First-principles data

compound; space group; case; functional; remark; result
NbMoSe4; P21/m; -; PBE+D3(BJ); -; ΔHf -0.69 eV atom⁻¹
Ag2PdSn; F-43m; -; optB88-vdW; doubtful: it includes the strain energy of another functional's geometry; ΔHf -0.11 eV atom⁻¹
In3GaN4; P63mc, no. 186; (10-10) plane strained biaxially by +2%; MACE-MPA-0 (machine-learned potential); -; "E_strained − E_unstrained 8.083 meV/atom; average in-plane stress (tensile positive) 4.276 GPa"
BaMnSb2; I4/mmm, no. 139; (001) plane strained biaxially by +1%; DFT-PBE; -; calculated VBM–CBM gap 0.00 eV